Computed values

Er3NiB5P2 (Cmcm) by PBE => volume 12.8 Å³/atom
cubic Ge₅C₃ (P4̄3m) by GFN1-xTB (tight binding) (remark: without LO-TO splitting) => top optical phonon 513 cm-1
monoclinic Ti₃MoSi₃Ge (Pm), -3% axial strain in the [100] direction by r²SCAN => longest distance from Ge to its first shell of neighbours 2.884 Å, mean transverse strain 0.697 %
GeSiO4 (Cmmm), +1.6% biaxial strain in the (001) plane by PBEsol => longest distance from Si to its first shell of neighbours 1.836 Å, strain normal to the (001) plane -0.863 %
rhombohedral Hf₂CN (R3̄m), +2% axial strain in the [0001] direction by CHGNet 0.3.0 (machine-learned potential) => energy relative to the unstrained cell 3.835 meV/atom, uniaxial stress, positive in tension 4.590 GPa
orthorhombic FeCoPd₂B₂ (Fmm2) by PBEsol => density of states within about 0.2 eV of the Fermi level 0.828 states/eV per atom, spin polarisation near the Fermi level -46.61 %, largest spin moment on one atom 2.276 μB
SnGeSeTe (Pm) by rev-vdW-DF2 (remark: doubtful) => mean electron mass 0.23 m_e
monoclinic PtPd₂Ni₃Si₃ (Pm) by MACE-MPA-0 (machine-learned potential) => volume 13.1 Å³/atom